First-principles data

compound  case  method  remark  result
Si(100)-(2×1) with one OH and one H on each dimer, all OH on the same side of the dimer row  etch step (*Si)2(*SiH)Si(OH) + HF(g) + H2O(g) → (*Si)(*SiH)SiF(OH) + *SiH + H2O(g) (HF breaking the Si-Si back bond, with H2O as the proton's relay), 1.18 nm² cell  r²SCAN+rVV10  -  zero-point energy contribution to the activation energy from the adsorbed state -0.05 eV; ZPVE correction to the saddle-point energy relative to isolated reactants 0.14 eV; ΔZPE of co-adsorption of both reactants, pre-reaction 0.19 eV; change in zero-point energy from the separated reactants to the separated products 0.04 eV
a-SiO2 (4.1 OH/nm²)  etch step (*O)2SiF2 + NH3(g) → (*O)SiF2(NH2) + *OH (NH3 breaking the Si-O back bond; once the site has reacted with 1 HF), at the Si that starts bonded to F at 1.57, F at 1.58, O at 1.59 and O at 1.61 Å, whose 1.59 Å bond breaks, 1.45 nm² cell  r²SCAN+rVV10  one patch of a glass that a learned potential made; one site of one small amorphous model; other bonds change too; the saddle covers only part of the step; the surface is metastable, as it has a lower form  zero-point contribution to the activation barrier measured from the adsorbed reactant 0.03 eV; ΔE_ZPE of the transition state vs. separated reactants 0.13 eV
otherwise H-covered Ge(001)-2×1  reaction SnH3* → SnH* + H2(g) (elimination from an adsorbed fragment; the group's H leaves with one of its own H atoms) at the two atoms of one dimer (Ge-SnH3 and Ge-H), 2.56 nm² cell  r²SCAN+rVV10  the surface rearranged as it relaxed  ZPE contribution to the activation energy -0.08 eV; ΔE_ZPE of the reaction, with the products at infinite separation -0.10 eV
(110)-oriented Si with an otherwise H-saturated surface  reaction SiCl3* + H* → SiCl2* + HCl(g) (elimination from an adsorbed fragment; the group's Cl leaves with the other site's H, and its Si atom bonds to that site) at two bonded surface atoms (Ge-SiCl3 and Ge-H), 1.25 nm² cell  r²SCAN+rVV10  the saddle may be that of another motion  zero-point correction to the activation barrier -0.06 eV